At the HSE06 on a learned potential's paths level, Zn migration by the vacancy mechanism in Cd7ZnTe8 (F-43m) (charge: 2, path: the easiest) shows an activation energy for migration solely on the moving element's own sublattice of 2.03 eV.
According to r2SCAN on a learned potential's paths, vacancy-mediated Al self-diffusion in AlGa₇O₁₂ (P1̄) (ion charge: 3, path: the easiest) has an activation energy for migration solely on the moving element's own sublattice of 4.90 eV.
At the HSE06 on a learned potential's paths level, vacancy-mediated Al self-diffusion in AlGaO₃ (R32) (ion charge: 3, path: the easiest) shows an activation energy for migration solely on the moving element's own sublattice of 1.52 eV.
According to HSE06 on a learned potential's paths, vacancy-mediated Sn self-diffusion in SnGe₃O₈ (Immm) (ion charge: 4, path: the easiest) has an activation energy for migration solely on the moving element's own sublattice of 5.47 eV.
According to HSE06 on a learned potential's paths, vacancy-mediated Sc self-diffusion in ScBiS₃ (R3c) (ion charge: 3, path: the easiest) has an activation energy for migration solely on the moving element's own sublattice of 2.36 eV.